Task: estimate the r2SCAN+rVV10 result for tetragonal SrAu2Br8 (I422).
Answer: hole mass (in the ab plane) 3.6 m_e and hole mass (along c) 1.7 m_e

Q: What does r2SCAN meta-GGA give for orthorhombic Ac2(CN2)NI (Cmmm)?
A: The hole mass (along c) is 0.75 m_e, the hole mass (along b) is 3.8 m_e and the hole mass (along a) is 6.7 m_e.

Task: estimate the r2SCAN meta-GGA result for monoclinic BaCeAcN3 (P2_1/m).
Answer: hole mass (at 5° from a) 0.44 m_e, hole mass (along b) 0.98 m_e and hole mass (at 5° from the normal to the ab plane) 2.6 m_e

Q: What does r2SCAN meta-GGA give for monoclinic LiAc2TcO6 (P2_1/c)?
A: The hole mass (at 13° from c) is 5.0 m_e, the hole mass (along b) is 8.2 m_e and the hole mass (at 13° from the normal to the bc plane) is 14 m_e.

Q: What does r2SCAN+rVV10 give for monoclinic KNaMg2Cl6 (C2/c)?
A: The hole mass (along [10−1]) is 1.2 m_e and the hole mass (at 26° from the normal to the ab plane) is 42 m_e.

Q: What does r2SCAN meta-GGA give for Li3Y2AlS6 (C2/m)?
A: The hole mass (at 3° from the normal to the ab plane) is 0.65 m_e, the hole mass (along b) is 1.6 m_e and the hole mass (at 3° from a) is 2.1 m_e.

Task: estimate the r2SCAN meta-GGA result for tetragonal HfZrSi2O8 (I-4m2).
Answer: hole mass (in the ab plane) 1.9 m_e and hole mass (along c) 6.1 m_e

Q: What does r2SCAN meta-GGA give for monoclinic CuPtF6 (Cc)?
A: The hole mass (at 20° from [10−1]) is 24 m_e and the hole mass (along b) is 27 m_e.